PET-MAD-S 1.6 (machine-learned potential) run on In₄AlGa₃N₇Sb (Pm, no. 6) finished: modulus of rigidity (Hill average) = 64.67 GPa, Young's modulus E in the Hill approximation = 167.3 GPa
SevenNet-l3i5 (machine-learned potential) run on Ru₄GeC₃ (R3m, no. 160) finished: modulus of rigidity (Hill average) = 20.52 GPa, Young's modulus E in the Hill approximation = 58.76 GPa
PET-MAD-S 1.6 (machine-learned potential) run on MoZrN2 (Pnnm) finished: modulus of rigidity (Hill average) = 154.1 GPa, Young's modulus E in the Hill approximation = 390.6 GPa, Poisson's ratio (Voigt–Reuss–Hill average) = 0.268, polycrystalline longitudinal sound velocity = 7.809 km/s, v_t (polycrystal) = 4.399 km/s, Θ_D (elastic) = 650.8 K
PET-MAD-S 1.6 (machine-learned potential) run on ordered In₀.₅Ga₀.₅P₀.₅Sb₀.₂₅As₀.₂₅ (P1, no. 1) finished: modulus of rigidity (Hill average) = 32.40 GPa, Young's modulus E in the Hill approximation = 82.38 GPa, highest Γ-point phonon frequency of the simulation cell = 343.3 cm^-1, energy measured from that of the Pm ordering with an unlike-pair fraction of 62% = 10.27 meV/atom, Poisson's ratio (Voigt–Reuss–Hill average) = 0.271, empirically predicted hardness H_V = 4.893 GPa
PET-OMat-S (machine-learned potential) run on Al₃Co (Pm3̄m, no. 221) finished: modulus of rigidity (Hill average) = 61.93 GPa, Young's modulus E in the Hill approximation = 160.8 GPa, elastic stiffness c11 = 210.2 GPa, elastic stiffness c12 = 93.61 GPa, elastic stiffness c44 = 64.48 GPa, Poisson's ratio (Voigt–Reuss–Hill average) = 0.298
PET-OMat-S (machine-learned potential) run on TaW₃Si₈ (Immm, no. 71) finished: modulus of rigidity (Hill average) = 151.6 GPa, Young's modulus E in the Hill approximation = 364.8 GPa, Poisson's ratio (Voigt–Reuss–Hill average) = 0.204, polycrystalline longitudinal sound velocity = 6.547 km/s, v_t (polycrystal) = 3.994 km/s, Θ_D (elastic) = 545.7 K
r2SCAN meta-GGA run on Mn4N (Pm-3m) (remark: doubtful) finished: modulus of rigidity (Hill average) = 53.43 GPa, Young's modulus E in the Hill approximation = 139.3 GPa, elastic stiffness c11 = 169.9 GPa, elastic stiffness c12 = 92.27 GPa, elastic stiffness c44 = 66.20 GPa, Poisson's ratio (Voigt–Reuss–Hill average) = 0.303
PET-OMat-S (machine-learned potential) run on Fe3CdSn (R3m) finished: modulus of rigidity (Hill average) = 32.81 GPa, Young's modulus E in the Hill approximation = 87.63 GPa, elastic stiffness c11 = 146.7 GPa, elastic stiffness c12 = 85.50 GPa, elastic stiffness c13 = 44.40 GPa, elastic stiffness c33 = 158.3 GPa
MACE-MPA-0+D3(BJ) (machine-learned potential) run on ZnSiN₂ (R3m, no. 160) finished: modulus of rigidity (Hill average) = 89.31 GPa, Young's modulus E in the Hill approximation = 229.6 GPa, elastic stiffness c11 = 314.5 GPa, elastic stiffness c12 = 113.7 GPa, elastic stiffness c13 = 87.65 GPa, elastic stiffness c33 = 401.0 GPa
GFN1-xTB (tight binding) run on 2H-WSe₂ finished: modulus of rigidity (Hill average) = 40.06 GPa, Young's modulus E in the Hill approximation = 96.71 GPa, elastic stiffness c11 = 183.2 GPa, elastic stiffness c12 = 24.12 GPa, elastic stiffness c13 = 11.93 GPa [experiment: WSe2 (P63/mmc): Young's modulus 258.6 GPa (monolayer)]
SevenNet-l3i5 (machine-learned potential) run on Pb₂SnTiO₆ (Amm2, no. 38) finished: modulus of rigidity (Hill average) = 28.50 GPa, Young's modulus E in the Hill approximation = 74.16 GPa, Poisson's ratio (Voigt–Reuss–Hill average) = 0.301, polycrystalline longitudinal sound velocity = 3.656 km/s, v_t (polycrystal) = 1.951 km/s, Θ_D (elastic) = 263.0 K
r2SCAN+rVV10 run on H₂NiO₂ (P3̄m1, no. 164), started as C2/m finished: modulus of rigidity (Hill average) = 47.84 GPa, Young's modulus E in the Hill approximation = 119.1 GPa, elastic stiffness c11 = 195.8 GPa, elastic stiffness c12 = 80.51 GPa, elastic stiffness c13 = 34.59 GPa, elastic stiffness c33 = 86.80 GPa
rigid-ion Morse (force field) run on MnZnO₂ (Cm, no. 8) (remark: doubtful) finished: modulus of rigidity (Hill average) = 25.45 GPa, Young's modulus E in the Hill approximation = 71.04 GPa, highest Γ-point phonon frequency of the simulation cell = 616.9 cm^-1, Poisson's ratio (Voigt–Reuss–Hill average) = 0.396, polycrystalline longitudinal sound velocity = 5.447 km/s, v_t (polycrystal) = 2.263 km/s
EAM (force field) run on TiAgPt₂ (P4/mmm, no. 123) finished: modulus of rigidity (Hill average) = 44.43 GPa, Young's modulus E in the Hill approximation = 123.3 GPa, elastic stiffness c11 = 214.2 GPa, elastic stiffness c12 = 159.1 GPa, elastic stiffness c13 = 169.1 GPa, elastic stiffness c33 = 225.5 GPa
SevenNet-l3i5 (machine-learned potential) run on In₄Bi₃Sb (P4̄3m, no. 215) finished: modulus of rigidity (Hill average) = 10.79 GPa, Young's modulus E in the Hill approximation = 29.78 GPa, elastic stiffness c11 = 51.35 GPa, elastic stiffness c12 = 36.31 GPa, elastic stiffness c44 = 13.74 GPa, Poisson's ratio (Voigt–Reuss–Hill average) = 0.380
PET-OMAD-S (machine-learned potential) run on Hf₅Zr₂C₇ (I4/mmm, no. 139) finished: modulus of rigidity (Hill average) = 151.9 GPa, Young's modulus E in the Hill approximation = 371.4 GPa, elastic stiffness c11 = 420.5 GPa, elastic stiffness c12 = 166.6 GPa, elastic stiffness c13 = 82.57 GPa, elastic stiffness c33 = 504.7 GPa
DFT (PBE) run on rock-salt CdS (Fm-3m) finished: modulus of rigidity (Hill average) = 34.83 GPa, Young's modulus E in the Hill approximation = 90.09 GPa, elastic stiffness c11 = 122.3 GPa, elastic stiffness c12 = 47.78 GPa, elastic stiffness c44 = 33.30 GPa [experiment: CdS (P63mc): shear modulus 15 GPa, Young's modulus 45 GPa]
GFN1-xTB (tight binding) run on B₄N₃P (P6̄m2, no. 187) (remark: doubtful: it relaxed to a cell whose proportions differ from the given one's by over 8%) finished: modulus of rigidity (Hill average) = 45.77 GPa, Young's modulus E in the Hill approximation = 121.5 GPa, elastic stiffness c11 = 598.4 GPa, elastic stiffness c12 = 336.6 GPa, elastic stiffness c13 = 8.40 GPa, elastic stiffness c33 = 20.30 GPa
rVV10 run on ZrSn₃Se₈ (P3̄m1, no. 164) finished: modulus of rigidity (Hill average) = 17.90 GPa, Young's modulus E in the Hill approximation = 45.76 GPa, elastic stiffness c11 = 96.21 GPa, elastic stiffness c12 = 26.79 GPa, elastic stiffness c13 = 17.39 GPa
DFT (PBE) run on YScAlN3 (P3m1) finished: modulus of rigidity (Hill average) = 112.1 GPa, Young's modulus E in the Hill approximation = 281.1 GPa, elastic stiffness c11 = 350.8 GPa, elastic stiffness c12 = 125.5 GPa, elastic stiffness c13 = 86.70 GPa
SevenNet-l3i5 (machine-learned potential) run on LiSr₃SbO₆ (R3̄c, no. 167) finished: modulus of rigidity (Hill average) = 45.76 GPa, Young's modulus E in the Hill approximation = 117.1 GPa, elastic stiffness c11 = 158.7 GPa, elastic stiffness c12 = 70.67 GPa, elastic stiffness c13 = 40.81 GPa, elastic stiffness c33 = 172.9 GPa
DFT (PBE) run on ordered HgS₀.₅Se₀.₅ (P6₃mc, no. 186) (remark: doubtful) finished: modulus of rigidity (Hill average) = 14.09 GPa, Young's modulus E in the Hill approximation = 38.31 GPa, elastic stiffness c11 = 65.10 GPa, elastic stiffness c12 = 39.74 GPa, elastic stiffness c13 = 30.89 GPa, elastic stiffness c33 = 76.93 GPa
GFN1-xTB (tight binding) run on diamond cubic Si (Fd3̄m, no. 227) finished: modulus of rigidity (Hill average) = 47.07 GPa, Young's modulus E in the Hill approximation = 119.0 GPa, elastic stiffness c11 = 129.4 GPa, elastic stiffness c12 = 61.31 GPa, elastic stiffness c44 = 58.49 GPa, Poisson's ratio (Voigt–Reuss–Hill average) = 0.264 [experiment: shear modulus 68.9 GPa, Young's modulus 165 GPa, C11 165.8 GPa (cubic, 298 K), C12 64.98 GPa, C44 80 GPa (single crystal, 300 K), Poisson's ratio 0.22 (diamond, single crystal)]
MACE-MPA-0 (machine-learned potential) run on MgZn₅O₆ (Cm, no. 8) finished: modulus of rigidity (Hill average) = 40.92 GPa, Young's modulus E in the Hill approximation = 111.0 GPa
PET-MAD-S 1.6 (machine-learned potential) run on TaAg₃ (Pm3̄m, no. 221), on the lattice of TaIr3 finished: modulus of rigidity (Hill average) = 39.06 GPa, Young's modulus E in the Hill approximation = 112.0 GPa, elastic stiffness c11 = 288.3 GPa, elastic stiffness c12 = 280.0 GPa, elastic stiffness c44 = 111.1 GPa, Poisson's ratio (Voigt–Reuss–Hill average) = 0.434
PET-MAD-S 1.6 (machine-learned potential) run on ordered In₀.₄Ga₀.₂Al₀.₄As (R3m, no. 160) finished: modulus of rigidity (Hill average) = 32.85 GPa, Young's modulus E in the Hill approximation = 83.66 GPa, elastic stiffness c11 = 109.9 GPa, elastic stiffness c12 = 39.55 GPa, elastic stiffness c13 = 32.93 GPa, elastic stiffness c33 = 123.5 GPa
MACE-MPA-0 (machine-learned potential) run on PtNiGeSi (Pmn21) finished: modulus of rigidity (Hill average) = 55.80 GPa, Young's modulus E in the Hill approximation = 149.0 GPa
MEAM (force field) run on PdNi (C2/m, no. 12) finished: modulus of rigidity (Hill average) = 61.50 GPa, Young's modulus E in the Hill approximation = 166.3 GPa, Poisson's ratio (Voigt–Reuss–Hill average) = 0.352, polycrystalline longitudinal sound velocity = 5.067 km/s, v_t (polycrystal) = 2.420 km/s, Θ_D (elastic) = 344.1 K
MACE-MPA-0 (machine-learned potential) run on Na₂LaNdO₄ (I4̄m2, no. 119) finished: modulus of rigidity (Hill average) = 42.15 GPa, Young's modulus E in the Hill approximation = 108.9 GPa, elastic stiffness c11 = 161.7 GPa, elastic stiffness c12 = 87.86 GPa, elastic stiffness c13 = 61.13 GPa, elastic stiffness c33 = 91.69 GPa
MACE-MPA-0 (machine-learned potential) run on NiAg (R3̄m, no. 166) finished: modulus of rigidity (Hill average) = 48.37 GPa, Young's modulus E in the Hill approximation = 128.2 GPa, elastic stiffness c11 = 215.3 GPa, elastic stiffness c12 = 98.39 GPa, elastic stiffness c13 = 69.53 GPa, elastic stiffness c33 = 201.6 GPa
DFT (PBEsol) run on Sn₂CO₆ (C2, no. 5) finished: modulus of rigidity (Hill average) = 14.61 GPa, Young's modulus E in the Hill approximation = 37.97 GPa, polycrystalline longitudinal sound velocity = 3.092 km/s, v_t (polycrystal) = 1.655 km/s, Θ_D (elastic) = 240.7 K
GFN1-xTB (tight binding) run on In3PAs2 (P63mc) finished: modulus of rigidity (Hill average) = 16.44 GPa, Young's modulus E in the Hill approximation = 45.04 GPa, elastic stiffness c11 = 79.46 GPa, elastic stiffness c12 = 49.70 GPa, elastic stiffness c13 = 39.68 GPa, elastic stiffness c33 = 104.9 GPa